Relaxed structures from a DFT study of a vacancy of Ge next to a vacancy of Ge in Ge (Fd-3m)

They can include metastable forms and reference structures, such as a clean host or a free molecule. Learned potentials proposed many of the starting structures, and made any amorphous part.

A periodic cell (Ge214, charge -3, net moment 0.5 μB), relaxed in HSE06:
214
Lattice="-16.9712 0.0001 0 -0.0001 16.9732 0 0 0 -16.9735" pbc="T T T"
Ge -4.726 0.955 -16.489
Ge -2.377 3.32 -16.498
Ge -16.376 0.669 -16.365
Ge -10.601 0.711 -16.277
Ge -13.454 3.518 -16.285
Ge -7.752 3.539 -16.261
Ge -16.304 6.316 -16.29
Ge -4.956 6.343 -16.26
Ge -10.608 6.357 -16.27
Ge -13.449 9.188 -16.274
Ge -7.776 9.192 -16.269
Ge -2.126 9.187 -16.276
Ge -16.278 12.043 -16.274
Ge -10.605 12.036 -16.273
Ge -4.938 12.031 -16.278
Ge -13.459 14.866 -16.275
Ge -7.731 14.889 -16.286
Ge -2.087 14.94 -16.343
Ge -0.784 2.135 -14.958
Ge -12.027 2.119 -14.862
Ge -6.293 2.089 -14.923
Ge -14.864 4.936 -14.867
Ge -9.187 4.943 -14.858
Ge -3.509 4.88 -14.925
Ge -12.027 7.776 -14.859
Ge -6.36 7.775 -14.856
Ge -0.714 7.759 -14.867
Ge -14.862 10.615 -14.863
Ge -9.193 10.613 -14.858
Ge -3.535 10.609 -14.858
Ge -6.354 13.447 -14.863
Ge -12.031 13.451 -14.863
Ge -0.732 13.479 -14.887
Ge -14.906 16.292 -14.898
Ge -9.175 16.272 -14.865
Ge -3.556 16.329 -14.949
Ge -13.461 0.705 -13.464
Ge -7.744 0.72 -13.472
Ge -2.125 0.706 -13.482
Ge -16.307 3.512 -13.493
Ge -4.956 3.539 -13.464
Ge -2.136 6.328 -13.474
Ge -16.274 9.188 -13.45
Ge -2.122 12.041 -13.457
Ge -16.277 14.863 -13.454
Ge -4.93 14.888 -13.484
Ge -10.607 3.532 -13.444
Ge -13.446 6.356 -13.447
Ge -7.778 6.362 -13.438
Ge -10.609 9.194 -13.442
Ge -4.948 9.192 -13.44
Ge -13.441 12.028 -13.445
Ge -7.772 12.031 -13.444
Ge -10.603 14.861 -13.449
Ge -3.535 2.119 -12.05
Ge -14.875 2.12 -12.048
Ge -9.176 2.118 -12.04
Ge -12.026 4.944 -12.027
Ge -6.358 4.943 -12.029
Ge -0.715 4.934 -12.045
Ge -14.857 7.774 -12.03
Ge -9.192 7.778 -12.024
Ge -3.533 7.761 -12.039
Ge -12.025 10.611 -12.028
Ge -6.358 10.613 -12.023
Ge -0.714 10.612 -12.035
Ge -14.858 13.447 -12.033
Ge -9.189 13.445 -12.027
Ge -3.536 13.458 -12.043
Ge -12.029 16.273 -12.037
Ge -6.351 16.272 -12.041
Ge -0.72 16.278 -12.037
Ge -16.273 0.709 -10.612
Ge -10.601 0.71 -10.615
Ge -4.94 0.711 -10.615
Ge -13.449 3.529 -10.616
Ge -7.773 3.532 -10.608
Ge -2.126 3.525 -10.616
Ge -16.273 6.352 -10.618
Ge -10.608 6.36 -10.608
Ge -4.947 6.357 -10.608
Ge -13.44 9.191 -10.612
Ge -7.774 9.194 -10.606
Ge -2.125 9.188 -10.615
Ge -16.271 12.026 -10.614
Ge -10.605 12.026 -10.611
Ge -4.944 12.036 -10.611
Ge -13.439 14.858 -10.613
Ge -7.767 14.861 -10.613
Ge -2.124 14.861 -10.611
Ge -12.026 2.117 -9.19
Ge -6.354 2.119 -9.189
Ge -0.716 2.116 -9.184
Ge -14.861 4.94 -9.19
Ge -9.19 4.944 -9.189
Ge -3.533 4.94 -9.189
Ge -12.023 7.776 -9.192
Ge -6.357 7.776 -9.189
Ge -0.713 7.768 -9.194
Ge -14.854 10.609 -9.197
Ge -9.188 10.611 -9.191
Ge -3.531 10.614 -9.188
Ge -12.02 13.442 -9.195
Ge -0.709 13.443 -9.192
Ge -6.354 13.451 -9.185
Ge -14.855 16.269 -9.192
Ge -9.179 16.273 -9.187
Ge -3.529 16.276 -9.184
Ge -13.452 0.713 -7.763
Ge -7.752 0.705 -7.755
Ge -16.275 3.531 -7.76
Ge -10.6 3.529 -7.766
Ge -4.932 3.518 -7.762
Ge -2.118 6.346 -7.763
Ge -13.439 6.357 -7.776
Ge -7.769 6.356 -7.77
Ge -16.269 9.189 -7.781
Ge -10.604 9.191 -7.776
Ge -4.943 9.188 -7.766
Ge -13.436 12.025 -7.779
Ge -7.771 12.028 -7.774
Ge -2.125 12.041 -7.762
Ge -16.273 14.861 -7.77
Ge -10.602 14.858 -7.777
Ge -4.941 14.866 -7.756
Ge -2.12 0.708 -7.748
Ge -12.026 4.94 -6.354
Ge -6.349 4.937 -6.351
Ge -14.855 7.773 -6.36
Ge -9.186 7.774 -6.358
Ge -12.019 10.609 -6.362
Ge -6.353 10.615 -6.353
Ge -0.709 10.609 -6.363
Ge -14.851 13.439 -6.364
Ge -9.183 13.447 -6.357
Ge -12.023 16.269 -6.36
Ge -14.887 2.104 -6.328
Ge -9.168 2.12 -6.341
Ge -3.526 2.122 -6.312
Ge -0.728 4.919 -6.324
Ge -3.534 7.757 -6.344
Ge -3.517 13.477 -6.324
Ge -6.318 16.292 -6.309
Ge -0.7 16.265 -6.329
Ge -10.604 0.709 -4.942
Ge -16.347 0.758 -4.868
Ge -13.455 3.531 -4.94
Ge -7.723 3.512 -4.908
Ge -2.069 3.461 -4.856
Ge -4.927 6.316 -4.912
Ge -16.271 6.354 -4.944
Ge -10.598 6.352 -4.942
Ge -13.434 9.189 -4.946
Ge -7.766 9.188 -4.941
Ge -2.122 9.191 -4.944
Ge -16.27 12.027 -4.945
Ge -10.602 12.026 -4.944
Ge -4.943 12.043 -4.937
Ge -13.446 14.861 -4.942
Ge -7.762 14.863 -4.938
Ge -2.155 14.93 -4.868
Ge -4.852 0.67 -4.839
Ge -12.031 2.117 -3.528
Ge -6.257 2.136 -3.46
Ge -14.891 4.919 -3.515
Ge -9.171 4.934 -3.529
Ge -3.545 4.853 -3.473
Ge -12.022 7.768 -3.53
Ge -6.35 7.759 -3.53
Ge -0.716 7.767 -3.527
Ge -14.852 10.609 -3.535
Ge -9.181 10.613 -3.529
Ge -3.53 10.616 -3.527
Ge -12.023 13.444 -3.534
Ge -6.329 13.48 -3.511
Ge -0.701 13.463 -3.543
Ge -14.886 16.266 -3.544
Ge -9.178 16.278 -3.524
Ge -0.966 1.848 -3.279
Ge -3.25 16.499 -3.264
Ge -16.36 3.46 -2.175
Ge -4.873 14.94 -2.156
Ge -13.468 0.708 -2.123
Ge -7.734 0.706 -2.118
Ge -10.6 3.525 -2.118
Ge -13.452 6.346 -2.125
Ge -7.742 6.329 -2.108
Ge -2.12 6.326 -2.123
Ge -16.271 9.192 -2.121
Ge -10.6 9.188 -2.119
Ge -4.94 9.187 -2.118
Ge -13.453 12.041 -2.118
Ge -7.759 12.041 -2.122
Ge -2.123 12.051 -2.121
Ge -16.347 14.93 -2.088
Ge -10.604 14.861 -2.12
Ge -4.717 3.321 -1.867
Ge -0.981 16.499 -0.994
Ge -14.903 2.122 -0.717
Ge -9.165 2.12 -0.708
Ge -12.027 4.94 -0.71
Ge -6.291 4.88 -0.734
Ge -0.772 4.853 -0.698
Ge -14.871 7.757 -0.709
Ge -9.177 7.761 -0.71
Ge -3.534 7.753 -0.709
Ge -12.028 10.614 -0.712
Ge -6.358 10.609 -0.708
Ge -0.717 10.616 -0.713
Ge -14.891 13.477 -0.726
Ge -9.172 13.459 -0.707
Ge -3.538 13.476 -0.705
Ge -12.032 16.276 -0.714
Ge -6.266 16.33 -0.687

A periodic cell (Ge214, charge -2, net moment 1.5 μB), relaxed in HSE06:
214
Lattice="-16.9712 0.0001 0 -0.0001 16.9732 0 0 0 -16.9735" pbc="T T T"
Ge -16.258 0.717 -16.269
Ge -10.598 0.699 -16.262
Ge -4.943 0.707 -16.261
Ge -13.441 3.556 -16.269
Ge -7.76 3.558 -16.261
Ge -2.12 3.553 -16.267
Ge -16.324 6.408 -16.267
Ge -10.594 6.382 -16.262
Ge -4.893 6.438 -16.254
Ge -13.46 9.193 -16.271
Ge -16.352 11.965 -16.304
Ge -10.596 12.008 -16.256
Ge -13.452 14.829 -16.268
Ge -2.102 14.863 -16.286
Ge -7.714 9.189 -16.228
Ge -7.739 14.818 -16.249
Ge -4.633 11.917 -15.944
Ge -0.954 7.921 -15.132
Ge -12.029 2.123 -14.855
Ge -0.713 2.127 -14.858
Ge -14.881 4.979 -14.866
Ge -12.027 7.793 -14.857
Ge -14.896 10.61 -14.871
Ge -12.028 13.422 -14.854
Ge -0.767 13.388 -14.862
Ge -14.868 16.249 -14.859
Ge -3.535 16.253 -14.853
Ge -6.365 2.121 -14.85
Ge -9.181 4.966 -14.846
Ge -3.543 4.961 -14.844
Ge -6.275 7.833 -14.778
Ge -9.162 10.609 -14.843
Ge -6.297 13.392 -14.838
Ge -9.179 16.245 -14.847
Ge -2.446 11.915 -13.755
Ge -4.711 9.439 -13.675
Ge -16.404 9.179 -13.566
Ge -13.462 6.387 -13.451
Ge -2.134 6.437 -13.494
Ge -13.457 12.006 -13.451
Ge -16.298 14.82 -13.459
Ge -13.449 0.7 -13.445
Ge -7.791 0.715 -13.434
Ge -2.127 0.706 -13.444
Ge -10.617 3.55 -13.442
Ge -4.952 3.534 -13.436
Ge -16.277 3.553 -13.446
Ge -7.748 6.382 -13.444
Ge -10.598 9.197 -13.442
Ge -7.746 12.015 -13.413
Ge -10.61 14.839 -13.437
Ge -4.974 14.875 -13.413
Ge -0.876 10.625 -12.199
Ge -0.729 4.991 -12.063
Ge -14.929 7.81 -12.09
Ge -3.609 7.832 -12.111
Ge -6.293 10.539 -12.094
Ge -3.549 13.392 -12.091
Ge -14.862 2.125 -12.034
Ge -9.208 2.13 -12.022
Ge -3.538 2.121 -12.022
Ge -6.367 4.949 -12.02
Ge -12.039 4.968 -12.032
Ge -9.18 7.781 -12.027
Ge -12.029 10.605 -12.033
Ge -14.878 13.421 -12.041
Ge -9.188 13.427 -12.024
Ge -12.033 16.257 -12.029
Ge -6.38 16.288 -12.008
Ge -0.718 16.251 -12.038
Ge -2.159 9.188 -10.672
Ge -16.358 11.99 -10.708
Ge -16.276 0.701 -10.62
Ge -10.617 0.702 -10.61
Ge -4.953 0.715 -10.596
Ge -13.445 3.541 -10.617
Ge -7.783 3.536 -10.604
Ge -2.127 3.558 -10.627
Ge -16.282 6.38 -10.632
Ge -10.611 6.374 -10.616
Ge -4.944 6.381 -10.638
Ge -13.476 9.194 -10.647
Ge -7.754 9.205 -10.633
Ge -10.611 12.017 -10.609
Ge -4.974 12.015 -10.641
Ge -13.454 14.836 -10.618
Ge -2.139 14.818 -10.648
Ge -7.784 14.85 -10.603
Ge -12.028 2.124 -9.198
Ge -6.365 2.13 -9.179
Ge -0.716 2.126 -9.209
Ge -14.862 4.962 -9.21
Ge -9.195 4.96 -9.192
Ge -3.542 4.965 -9.205
Ge -12.039 7.789 -9.211
Ge -6.36 7.781 -9.207
Ge -0.728 7.803 -9.226
Ge -14.902 10.611 -9.246
Ge -9.184 10.601 -9.203
Ge -3.544 10.608 -9.225
Ge -12.031 13.429 -9.197
Ge -6.363 13.427 -9.199
Ge -0.725 13.415 -9.225
Ge -3.54 16.245 -9.208
Ge -14.859 16.259 -9.202
Ge -9.198 16.264 -9.189
Ge -13.441 0.703 -7.785
Ge -7.777 0.702 -7.769
Ge -2.126 0.699 -7.788
Ge -16.272 3.541 -7.79
Ge -10.607 3.537 -7.78
Ge -4.946 3.549 -7.77
Ge -13.44 6.369 -7.788
Ge -7.771 6.374 -7.776
Ge -2.126 6.382 -7.793
Ge -16.279 9.197 -7.794
Ge -10.607 9.195 -7.78
Ge -4.945 9.197 -7.788
Ge -13.46 12.011 -7.8
Ge -7.778 12.017 -7.776
Ge -2.132 12.008 -7.79
Ge -16.276 14.831 -7.798
Ge -10.612 14.843 -7.775
Ge -4.951 14.839 -7.776
Ge -14.853 2.123 -6.373
Ge -9.188 2.124 -6.359
Ge -3.533 2.123 -6.358
Ge -12.019 4.955 -6.368
Ge -0.709 4.964 -6.376
Ge -14.854 7.785 -6.373
Ge -3.531 7.793 -6.36
Ge -12.027 10.607 -6.359
Ge -6.354 10.605 -6.357
Ge -0.716 10.604 -6.362
Ge -14.86 13.426 -6.368
Ge -9.19 13.429 -6.356
Ge -3.534 13.422 -6.359
Ge -0.713 16.247 -6.371
Ge -12.023 16.263 -6.364
Ge -6.359 16.257 -6.354
Ge -6.355 4.968 -6.347
Ge -9.175 7.789 -6.348
Ge -16.266 0.697 -4.962
Ge -13.432 3.535 -4.954
Ge -16.265 6.371 -4.953
Ge -13.435 14.84 -4.952
Ge -10.602 0.703 -4.945
Ge -4.943 0.7 -4.937
Ge -7.77 3.541 -4.941
Ge -2.119 3.556 -4.945
Ge -10.599 6.369 -4.946
Ge -4.937 6.387 -4.924
Ge -13.447 9.195 -4.939
Ge -7.74 9.194 -4.91
Ge -2.117 9.193 -4.926
Ge -16.272 12.015 -4.939
Ge -10.587 12.011 -4.926
Ge -4.937 12.006 -4.929
Ge -7.769 14.836 -4.933
Ge -2.12 14.829 -4.935
Ge -0.703 2.123 -3.551
Ge -12.013 2.123 -3.533
Ge -6.353 2.125 -3.524
Ge -14.843 4.953 -3.543
Ge -9.177 4.962 -3.524
Ge -3.522 4.979 -3.506
Ge -12.013 7.785 -3.532
Ge -6.297 7.81 -3.457
Ge -0.694 7.774 -3.517
Ge -14.876 10.597 -3.511
Ge -9.141 10.611 -3.484
Ge -3.516 10.61 -3.49
Ge -12.019 13.426 -3.527
Ge -6.347 13.421 -3.509
Ge -0.714 13.407 -3.5
Ge -3.529 16.249 -3.519
Ge -14.848 16.26 -3.539
Ge -9.185 16.259 -3.527
Ge -13.424 0.697 -2.12
Ge -7.767 0.702 -2.11
Ge -2.119 0.717 -2.128
Ge -16.252 3.525 -2.134
Ge -10.596 3.541 -2.114
Ge -4.942 3.553 -2.108
Ge -13.433 6.371 -2.121
Ge -7.755 6.38 -2.104
Ge -2.121 6.408 -2.062
Ge -16.322 9.224 -2.064
Ge -10.593 9.197 -2.107
Ge -13.447 12.015 -2.114
Ge -16.267 14.848 -2.119
Ge -10.589 14.831 -2.11
Ge -4.928 14.82 -2.088
Ge -4.82 9.178 -1.982
Ge -7.679 11.991 -2.028
Ge -2.084 11.965 -2.035
Ge -14.835 2.123 -0.711
Ge -9.178 2.127 -0.699
Ge -3.53 2.127 -0.702
Ge -0.688 4.941 -0.727
Ge -12.011 4.964 -0.705
Ge -6.324 4.992 -0.685
Ge -14.87 7.774 -0.721
Ge -9.16 7.803 -0.687
Ge -12.024 10.604 -0.699
Ge -14.887 13.407 -0.7
Ge -9.162 13.415 -0.69
Ge -12.016 16.247 -0.702
Ge -6.35 16.251 -0.697
Ge -0.699 16.286 -0.715
Ge -3.525 13.389 -0.649
Ge -3.254 7.921 -0.459
Ge -0.905 10.374 -0.51
Ge -6.188 10.625 -0.539

A periodic cell (Ge214, charge -1, net moment 1 μB), relaxed in HSE06:
214
Lattice="-16.9712 0.0001 0 -0.0001 16.9732 0 0 0 -16.9735" pbc="T T T"
Ge -16.447 11.84 -16.517
Ge -16.272 0.704 -16.271
Ge -10.613 0.701 -16.267
Ge -4.941 0.699 -16.267
Ge -7.774 3.541 -16.266
Ge -13.487 3.588 -16.265
Ge -2.13 3.559 -16.263
Ge -10.615 6.374 -16.267
Ge -4.911 6.403 -16.291
Ge -16.42 6.535 -16.261
Ge -13.472 9.209 -16.267
Ge -7.756 9.185 -16.263
Ge -4.78 11.867 -16.262
Ge -10.61 12.015 -16.271
Ge -13.46 14.828 -16.278
Ge -7.726 14.8 -16.265
Ge -2.107 14.815 -16.267
Ge -12.048 2.141 -14.863
Ge -6.365 2.114 -14.855
Ge -0.715 2.129 -14.863
Ge -9.201 4.95 -14.855
Ge -14.942 5.048 -14.876
Ge -12.039 7.792 -14.866
Ge -1.027 8.064 -14.949
Ge -3.253 10.289 -14.949
Ge -14.937 10.641 -14.926
Ge -9.186 10.6 -14.863
Ge -6.267 13.345 -14.876
Ge -12.034 13.428 -14.861
Ge -0.674 13.35 -14.926
Ge -9.174 16.239 -14.863
Ge -3.523 16.248 -14.866
Ge -14.859 16.254 -14.861
Ge -3.557 4.962 -14.845
Ge -6.353 7.757 -14.845
Ge -16.282 3.563 -13.457
Ge -13.461 6.383 -13.453
Ge -2.147 6.422 -13.471
Ge -16.328 9.216 -13.494
Ge -4.893 9.167 -13.47
Ge -13.478 12.016 -13.473
Ge -7.751 12.005 -13.457
Ge -2.099 11.959 -13.494
Ge -16.271 14.81 -13.473
Ge -4.932 14.826 -13.453
Ge -13.447 0.708 -13.448
Ge -7.778 0.695 -13.442
Ge -2.12 0.701 -13.449
Ge -10.619 3.536 -13.442
Ge -4.955 3.531 -13.437
Ge -7.784 6.359 -13.437
Ge -10.613 9.195 -13.449
Ge -10.607 14.84 -13.448
Ge -0.72 4.986 -12.051
Ge -14.89 7.797 -12.061
Ge -6.329 10.595 -12.051
Ge -3.518 13.396 -12.061
Ge -14.861 2.138 -12.041
Ge -9.198 2.116 -12.029
Ge -3.536 2.115 -12.029
Ge -6.372 4.942 -12.018
Ge -12.04 4.959 -12.035
Ge -9.2 7.779 -12.029
Ge -3.563 7.752 -11.989
Ge -12.042 10.61 -12.05
Ge -0.691 10.625 -12.008
Ge -14.853 13.434 -12.03
Ge -9.177 13.426 -12.041
Ge -6.356 16.247 -12.035
Ge -0.706 16.245 -12.05
Ge -12.02 16.267 -12.034
Ge -16.27 0.709 -10.629
Ge -10.609 0.705 -10.61
Ge -4.945 0.694 -10.613
Ge -13.446 3.543 -10.614
Ge -7.786 3.529 -10.606
Ge -2.129 3.551 -10.626
Ge -4.969 6.346 -10.579
Ge -16.276 6.381 -10.621
Ge -10.62 6.37 -10.613
Ge -13.459 9.202 -10.63
Ge -7.764 9.187 -10.626
Ge -2.122 9.193 -10.617
Ge -16.255 12.032 -10.591
Ge -10.605 12.017 -10.629
Ge -4.934 12.01 -10.621
Ge -7.772 14.841 -10.614
Ge -2.113 14.828 -10.631
Ge -13.434 14.853 -10.617
Ge -12.026 2.127 -9.198
Ge -6.363 2.112 -9.196
Ge -0.711 2.131 -9.204
Ge -3.538 4.939 -9.181
Ge -14.86 4.963 -9.199
Ge -9.203 4.952 -9.196
Ge -12.038 7.787 -9.203
Ge -6.376 7.777 -9.181
Ge -0.712 7.788 -9.191
Ge -14.845 10.612 -9.185
Ge -9.184 10.605 -9.204
Ge -3.527 10.604 -9.191
Ge -12.011 13.436 -9.205
Ge -6.352 13.427 -9.2
Ge -0.704 13.442 -9.185
Ge -3.528 16.249 -9.203
Ge -14.851 16.276 -9.205
Ge -9.188 16.261 -9.198
Ge -13.438 0.715 -7.78
Ge -7.775 0.701 -7.776
Ge -2.118 0.702 -7.779
Ge -10.613 3.54 -7.776
Ge -4.951 3.522 -7.768
Ge -16.272 3.552 -7.775
Ge -13.448 6.377 -7.775
Ge -7.793 6.364 -7.768
Ge -2.122 6.367 -7.777
Ge -16.269 9.201 -7.773
Ge -10.613 9.198 -7.779
Ge -4.948 9.193 -7.776
Ge -13.421 12.028 -7.78
Ge -7.763 12.015 -7.775
Ge -2.114 12.018 -7.773
Ge -10.6 14.849 -7.78
Ge -4.938 14.839 -7.775
Ge -16.259 14.866 -7.78
Ge -14.855 2.134 -6.364
Ge -9.192 2.123 -6.364
Ge -6.368 4.947 -6.361
Ge -12.029 4.96 -6.361
Ge -3.532 7.783 -6.363
Ge -14.837 13.45 -6.376
Ge -9.181 13.432 -6.364
Ge -12.016 16.271 -6.368
Ge -6.355 16.259 -6.361
Ge -3.531 2.115 -6.349
Ge -0.71 4.973 -6.342
Ge -14.861 7.79 -6.349
Ge -9.199 7.784 -6.349
Ge -12.025 10.612 -6.348
Ge -6.342 10.606 -6.342
Ge -0.702 10.613 -6.348
Ge -3.525 13.426 -6.349
Ge -0.703 16.262 -6.348
Ge -4.948 6.367 -4.951
Ge -16.243 12.044 -4.958
Ge -13.427 14.86 -4.95
Ge -16.264 0.72 -4.942
Ge -10.604 0.711 -4.946
Ge -4.94 0.691 -4.933
Ge -7.78 3.535 -4.94
Ge -13.445 3.551 -4.942
Ge -2.122 3.552 -4.933
Ge -16.281 6.407 -4.908
Ge -10.624 6.375 -4.933
Ge -13.462 9.209 -4.924
Ge -7.763 9.194 -4.933
Ge -2.123 9.193 -4.937
Ge -10.594 12.023 -4.942
Ge -4.909 12.006 -4.908
Ge -7.763 14.843 -4.942
Ge -2.107 14.825 -4.924
Ge -12.022 2.132 -3.533
Ge -6.356 2.119 -3.527
Ge -0.71 2.133 -3.52
Ge -14.864 4.973 -3.523
Ge -9.195 4.959 -3.527
Ge -3.533 4.983 -3.515
Ge -12.045 7.794 -3.516
Ge -6.332 7.782 -3.515
Ge -0.701 7.855 -3.463
Ge -14.9 10.614 -3.496
Ge -9.181 10.605 -3.52
Ge -3.46 10.615 -3.463
Ge -12.012 13.441 -3.535
Ge -6.342 13.423 -3.523
Ge -0.702 13.387 -3.496
Ge -3.522 16.242 -3.516
Ge -14.846 16.275 -3.535
Ge -9.182 16.265 -3.533
Ge -13.436 0.718 -2.117
Ge -7.761 0.692 -2.111
Ge -2.115 0.702 -2.11
Ge -4.942 3.546 -2.116
Ge -16.276 3.562 -2.103
Ge -10.622 3.554 -2.111
Ge -13.504 6.424 -2.095
Ge -7.769 6.373 -2.116
Ge -2.151 6.442 -2.077
Ge -10.612 9.2 -2.11
Ge -4.874 9.164 -2.078
Ge -13.444 12.039 -2.133
Ge -7.753 12.011 -2.104
Ge -16.248 14.843 -2.133
Ge -4.891 14.783 -2.095
Ge -10.596 14.851 -2.117
Ge -16.479 9.473 -1.968
Ge -1.842 11.807 -1.968
Ge -14.861 2.134 -0.703
Ge -9.193 2.122 -0.707
Ge -3.53 2.126 -0.702
Ge -12.058 4.987 -0.706
Ge -6.35 4.965 -0.703
Ge -0.733 4.997 -0.705
Ge -9.189 7.785 -0.702
Ge -14.97 7.901 -0.727
Ge -12.043 10.615 -0.709
Ge -6.318 10.582 -0.705
Ge -3.414 13.317 -0.727
Ge -14.897 13.39 -0.696
Ge -9.181 13.426 -0.703
Ge -6.328 16.23 -0.706
Ge -0.701 16.245 -0.709
Ge -12.032 16.255 -0.708
Ge -3.384 7.932 -0.516
